orthorhombic Si1 Ti5 [Cmmm, no. 65], manganese at the titanium position (site 1 of 3), 1 out of 30 by r2SCAN => density of states within about 0.4 eV of the Fermi level 1.209 states/eV per atom
orthorhombic Mo1 S8 Ti1 W2 [Pmm2, no. 25] by rVV10 => density of states within about 0.4 eV of the Fermi level 0.305 states/eV per atom
cubic C1 Sc3 Si1 [Pm-3m, no. 221] by LDA => density of states within about 0.4 eV of the Fermi level 0.411 states/eV per atom, shear modulus (Hill average) 95.32 GPa, Young's modulus (Hill average) 226.7 GPa, elastic constant C11 286.9 GPa, elastic constant C12 38.68 GPa, elastic constant C44 79.83 GPa
tetragonal Ag2 Mo1 Pd9 [P4/mmm, no. 123], indium at the silver position, 1 out of 4 by r2SCAN+SOC => density of states within about 0.4 eV of the Fermi level 0.844 states/eV per atom
TaTi2WMo2 [P4/mmm] by PBEsol => density of states within about 0.4 eV of the Fermi level 1.275 states/eV per atom, shear modulus (Hill average) 46.71 GPa, Young's modulus (Hill average) 130.4 GPa, elastic constant C11 299.4 GPa, elastic constant C12 157.1 GPa, elastic constant C13 172.2 GPa
Zr10NiSnSb4 [C2], neutral Zr vacancy (15-fold site), 32-atom cell by PBEsol => density of states within about 0.4 eV of the Fermi level 0.916 states/eV per atom
cubic Fe1 Ni1 O6 Sr2 [Fm-3m, no. 225], neutral vacancy on the oxygen sublattice, supercell size: 40 atoms by PBEsol (remark: doubtful) => density of states within about 0.4 eV of the Fermi level 0.482 states/eV per atom, spin polarisation near the Fermi level -19.05 %, net spin moment of the cell 15.75 μB
tetragonal B1 La1 Mn2 Si2 [P4/mmm, no. 123], nitrogen at the boron position, 1 out of 4 by HSE06 => density of states within about 0.4 eV of the Fermi level 0.235 states/eV per atom
WTlOBr4 [P-1] by HSE06 => density of states within about 0.4 eV of the Fermi level 0.397 states/eV per atom
hexagonal Al2 C1 [P63/mmc, no. 194] by vdW-DF3-opt2 => density of states within about 0.4 eV of the Fermi level 0.053 states/eV per atom
tetragonal Cu1 Ni1 O2 [I4122, no. 98] by r2SCAN-L => density of states within about 0.4 eV of the Fermi level 0.537 states/eV per atom
MoSi2-type Au2Al [I4/mmm, no. 139] by HSE06 => density of states within about 0.4 eV of the Fermi level 0.206 states/eV per atom